TASK gives S on N's site with added H near the interface of SiO2 on the polar faces of GaN (3.9 Å into the GaN from interface 1, the Ga face, (0001), of GaN against SiO2) (remark: one site in one model; a metastable level in HSE06; the same calculation in HSE06 missed its lab check) a trap energy E_T − E_V for the +2/+1 transition, with respect to the GaN valence band of 2.87 eV and a trap energy E_T − E_V for the +1/0 transition, with respect to the GaN valence band of 1.49 eV.

HISS gives V_Ga near the Al2SiO5/GaN(0001) interface (3.5 Å into the GaN from interface 1, the Ga face, (0001), of GaN against Al2SiO5, at a site bonded to 4 N) (remark: one site in one model; the defect moves or rebonds away from this site; includes a wider rearrangement of the stack; not converged with the cell's size; the same calculation in HSE06 missed its lab check) a trap energy E_T − E_V for the +3/+2 transition, with respect to the GaN valence band of 1.78 eV and a trap energy E_T − E_V for the +2/-2 transition, with respect to the GaN valence band of 2.33 eV.